At the r2SCAN level, NaLuSeS [R3m] shows a net moment of 0.00 μB/atom.
According to r²SCAN, averaged at 300 K, ordered Mg0.5Zn0.5O [R-3m] has a mean hole mass of 3.004 mₑ.
According to r2SCAN, NaC4N3 (NaTCM) [P-1] (remark: without LO-TO splitting) has a top optical phonon of 2303 cm-1.
At the Boltzmann transport at a constant relaxation time (r²SCAN's bands fitted to HSE06's, with spin-orbit coupling) level, SrCuSb [P6_3/mmc] (temperature: 600, bands: hse06, doping: 20) shows a Seebeck coefficient with 10²⁰ holes per cm³ at 600 K from the bands alone of 77 μV/K, a conductivity mass with 10²⁰ holes per cm³ at 600 K of 0.25 mₑ, a complexity factor with 10²⁰ holes per cm³ at 600 K of 1.2, a peak power factor with holes at 600 K for 10 fs of 5.1 μW/(cm K²), a peak power factor with holes at 600 K for 10 fs along the best axis of 6.9 μW/(cm K²) and a ratio of the best axis's peak power factor with holes at 600 K to the worst axis's at that doping of 4.2.